{"compound": "gaseous GaEt", "system": "name: ethylgallium", "method": "r2SCAN-D4//ωB97X-D3(BJ)", "remark": "this method's mean absolute error is over its lab check's limit", "IP_vert [eV]": 7.48}
{"compound": "Hf₀.₅Zr₀.₅O₂:Y,Ti (P21/c monoclinic), Y on 6.25% and Ti on 3.12% of cation sites, compensating vacancies on 1.56% of O sites", "system": "fully relaxed, single Zr₁₅Hf₁₄Y₂TiO₆₃ SQS", "method": "r2SCAN+rVV10", "mean Z* of Y [e]": 3.97, "mean Z* of Hf [e]": 5.15, "mean Z* of Zr [e]": 5.25, "mean Z* of Ti [e]": 4.66, "mean Z* of O [e]": -2.59}
{"compound": "MgO", "space_group": "Fm-3m", "system": "interstitial Ni, neutral", "method": "r2SCAN + T-matrix and Boltzmann transport", "remark": "this method missed its lab check; rough, as an atom is too loosely held to be harmonic", "300 K lattice thermal conductivity at a defect density of 1E17 cm-3 [W/m·K]": 53.7, "κ_lat(300 K) at a defect concentration of 1×10¹⁸ cm⁻³ [W/m·K]": 53.2, "lattice thermal conductivity at 300 K for a defect concentration of 1 × 10¹⁹ cm⁻³ [W/m·K]": 49.3, "lattice thermal conductivity κ_L (300 K, 1e20 defects/cm³) [W/m·K]": 31.2, "phonon thermal conductivity at 300 K and a defect density of 1 × 10²¹ cm⁻³ [W/m·K]": 9.62}
{"compound": "the aqueous equilibrium [Y(H2O)8]³⁺ + HPO4²⁻ ⇌ [Y(HPO4)(H2O)8]⁺", "system": "ligand, in any protonation state: phosphate", "method": "ωB97M-V/C-PCM//B3LYP-D4 with no outer waters", "remark": "the same calculation in ωB97M-V/SMD missed its lab check", "decadic logarithm of the complexation constant at 25 °C": 26.7}
{"compound": "amorphous In-Ga-Zn oxide (In:Ga:Zn = 1:1:2)", "system": "Ga atom (bonded to 4 O at 1.81 to 1.89 Å), defect-free, quenched sample 5", "method": "LAK on r2SCAN geometries", "remark": "such values missed their lab check; a learned potential made the glass", "⁷¹Ga quadrupolar coupling constant C_Q [MHz]": -11.6}
{"compound": "CuAu-ordered GaAlAs2", "space_group": "P-4m2", "system": "interstitial Ta, an ordered alloy", "method": "DD-RSH-CAM", "Ta–Ga nearest-neighbour bond length for charge +2 [angstrom]": 2.68, "Ta–Ga nearest-neighbour bond length for charge +1 [angstrom]": 2.60, "Ta–Ga nearest-neighbour bond length for charge 0 [angstrom]": 2.56, "Ta–Ga nearest-neighbour bond length for charge -1 [angstrom]": 2.55}
{"compound": "OsSi", "space_group": "Pm3̄m, No. 221", "method": "RPBE + Boltzmann transport with electron-phonon scattering", "remark": "the same calculation in r2SCAN missed its lab check", "ρ_ph(295 K) [μΩ·cm]": 4.91, "carrier mean free path of the electrons at 295 K, as the ρλ product over the electron-phonon resistivity [nm]": 31.2}
{"compound": "aqueous species Ni(OH)₂(H₂O)₄⁺", "system": "octahedrally coordinated, doublet spin state", "method": "B3LYP-D4/C-PCM with no outer waters", "highest vibrational wavenumber in the harmonic approximation [cm-1]": 3821}
{"compound": "SiO₂/Si(111) interface", "system": "O atom (bonded to 2 Si at 1.64 Å with an angle of 122°; 2.6 Å from the defect's centre; 2.6 Å into the amorphous SiO2 from the interface) at an O vacancy (charge 0; 2.2 Å into the amorphous SiO2 from the interface) in a stack", "method": "PBEsol ΔSCF on HSE06 geometries", "remark": "atoms' shifts narrowly missed their lab check; one small model of the interface", "E_B(O 1s, with defect) − E_B(O 1s, same atom without defect) [eV]": -0.35, "O 1s ΔBE, initial-state part (with defect minus without, same atom) [eV]": -0.10, "O 1s chemical shift due to final-state effects, relative to the same atom in the defect-free system [eV]": -0.25}
{"compound": "4H-CSi", "space_group": "P6₃mc, No. 186", "system": "(N(C) + Hᵢ) complex, 4H polytype, charge +1, spin 1/2, on the quasi-cubic site of C, about Cs symmetry, nucleus: Si with 4 C at 1.88 to 1.89 Å, 3.99 Å from the atom with the most spin", "method": "PBEsol on HSE06 geometries", "remark": "this charge is never the stable one", "spin-up minus spin-down electron count in the atom's Voronoi cell [electrons]": 0.014}
{"compound": "low-density a-InGaZnO₄ (ρ = 4.75 g/cm³)", "system": "O atom (bonded to 2 In and 2 Zn; 3.23 Å from the defect) at an O vacancy (charge 0; the missing O was bonded to 3 In and 1 Ga; nearest metals In at 2.0 Å, Ga at 2.0 Å, In at 2.2 Å, In at 2.5 Å and Zn at 3.5 Å)", "method": "HSE06 on r2SCAN geometries", "remark": "such values missed their lab check; a learned potential made the glass; the sign means little, as η is near 1", "¹⁷O quadrupole coupling C_Q (eQV_zz/h) [MHz]": -2.09}
{"compound": "aqueous-phase Si–Cl scission of SiCl₂(OH)-Cl by the OH⁻ ion", "system": "3 additional explicit H₂O, etchant at 1 mol L⁻¹, associative reaction path", "method": "ωB97M-V/C-PCM//B3LYP-D4", "remark": "this method missed its lab check", "relative Gibbs energy of the pre-reactive complex (25 °C, separated reactants as zero) [kJ/mol]": -58.6, "Gibbs energy of activation Δ‡G for TS1 measured from the isolated reactants (formation of the Si-O bond, 25 °C) [kJ/mol]": -4.2, "relative Gibbs energy of the intermediate adduct (25 °C, separated reactants taken as zero) [kJ/mol]": -5.5, "free energy at 25 °C of the transition state TS2 for Si–Cl cleavage with 3-fold H transfer relative to the reactants at infinite separation [kJ/mol]": -1.8, "ΔG_PC relative to isolated reactants (T = 25 °C) [kJ/mol]": -149.1}
{"compound": "OH-terminated amorphous HfO₂ (6.7 OH nm⁻²)", "system": "HfCl4 adsorbed on a full inhibitor layer of methanesulfonic acid (bound by MeSO3H + OH* → CH3SO3* + H2O; 4.2 per nm²), less one molecule per cell,, cell footprint 1.19 nm²", "method": "rev-vdW-DF2//r2SCAN+rVV10", "remark": "not checked against measurements; includes a rearrangement of the surface; one patch of a glass that a learned potential made; the reference layer relaxed to a lower form", "adsorption energy of the intact molecule, negative when bound [eV]": -0.95}
{"compound": "complexation reaction [ScCl(H₂O)₇]²⁺ + Cl⁻ → [ScCl₂(H₂O)₅]⁺ + 2 H₂O in water", "method": "ωB97M-V/C-PCM//B3LYP-D4 with no outer waters", "remark": "the same calculation in ωB97M-V/SMD missed its lab check", "decadic logarithm of the complexation constant at 25 °C": 6.9}
{"compound": "bare Co(0001) surface", "system": "In atom (in CH3In; bonded to C, and to 3 Co of the surface) of reacted InMe3 (split into CH3In (on Co) and 2 × CH3 (on Co)), areal coverage of 1.19 per square nanometer", "method": "RPBE ΔSCF on r2SCAN+rVV10 geometries", "remark": "not checked against measurements; other products may be lower", "core-level In 3d5/2 binding-energy shift (relative to In bonded to 3 C in gaseous InMe3, after adding the adsorbate-free surface's work function) [eV]": -1.63}
{"compound": "complex of a Ga vacancy and 3 added H near the a-Al₂O₃/a-InGaZnO₄ interface", "system": "within non-crystalline InGaZnO₄, 0.4 Å from interface no. 1", "method": "HSE06", "remark": "one site in one model; includes a wider rearrangement of the stack; not checked against measurements", "ΔE of the passivation reaction with H₂ molecules as reference, E_F = midgap of a-InGaZnO₄ (ΔE < 0 exothermic) [eV]": -5.66}